Compound; Case; Theory; Remark; Result
C vacancy near the interface of SiO2 on 4H-SiC(1-100); 5.6 Å into the 4H-SiC from interface 1, at a site bonded to 4 Si; HSE06; one site in one model; "net spin moment (charge state -3) 1 μB; shortest distance across the vacancy, Si-Si (charge state -3) 2.56 Å; largest Hirshfeld spin of one atom, on Si (charge state -3) 0.20 μB"
regular Si-Si bond with added 2 H near the interface of nitrided SiO2 on Si(001); 1.2 Å into the Si from interface 1; HSE06; one site in one model; net spin moment (charge state +2) 0.00 μB
an O vacancy with added 2 H near the interface of amorphous SiO2 on amorphous InGaZnO4; 5.6 Å into the amorphous SiO2 from interface 1; HSE06; "one site in one model; the passivant doesn't stay bonded at the defect"; "net spin moment (charge state +3) 1 μB; largest Hirshfeld spin of one atom, on Si (charge state +3) 0.70 μB"
an O vacancy with added H near the interface of amorphous Al2O3 on amorphous InGaZnO4; 2.0 Å into the amorphous Al2O3 from interface 2; HSE06; one site in one model; "net spin moment (charge state +1) 0.00 μB; length of the H atom's shortest bond, to Al (charge state +1) 1.588 Å; intrinsic atomic orbital (IAO) charge of the H atom (charge state +1) -0.23 e"